Calculated properties

- gaseous MgCl(OtBu)⁺, doublet, cation of: (tert-butoxo)chloromagnesium: ωB97X-D3(BJ) Hirshfeld charge on the Mg atom 0.87 e, Hirshfeld charge on the Cl atom -0.29 e, Hirshfeld charge on the tert-butoxo ligand 0.42 e, Hirshfeld spin population on the Mg atom 0.02, Hirshfeld spin population on the Cl atom 0.00, Hirshfeld spin population on the tert-butoxo ligand 0.98
- vacant O site near the boundary between non-crystalline Al2O3 and non-crystalline InGa3Zn2O8, 5.0 Å into the amorphous InGa3Zn2O8 from interface 2, at a site bonded to 2 Ga + 2 Zn: r2SCAN meta-GGA (remark: one site in one model; one charge is only metastable; the glass itself may hold the carrier; not converged with the cell's size; a lower structure may be missing; the same calculation in HSE06 missed its lab check) transition level above valence band of amorphous InGa3Zn2O8 (+2/+1) 2.28 eV, transition level above valence band of amorphous InGa3Zn2O8 (+2/0) 1.93 eV